Calculated properties

clean TiN(100) surface after addition of 8.4 O/nm², recoil ejection of TiO from the surface, TiO (bridging ligands included) given a 16.47 eV kick normal to and out of the surface, 1 Ti-N, 3 Ti-O and 1 O-Ti bonds to the surface, Ti lying 0.25 Å below the top atom, 0.71 nm² lateral cell, 0 K, one MD run
functional: r2SCAN molecular dynamics
magnetic moment summed over the atomic spheres of the TiO at 7.77 fs: 0.00 Bohr magnetons
magnetic moment summed over the atomic spheres of the TiO at 16.13 fs: 0.39 Bohr magnetons
magnetic moment summed over the atomic spheres of the TiO at 25.46 fs: 0.60 Bohr magnetons
magnetic moment summed over the atomic spheres of the TiO at 34.53 fs: 0.79 Bohr magnetons
magnetic moment summed over the atomic spheres of the TiO at 47.79 fs: 0.95 Bohr magnetons
magnetic moment summed over the atomic spheres of the TiO at 62.43 fs: 0.92 Bohr magnetons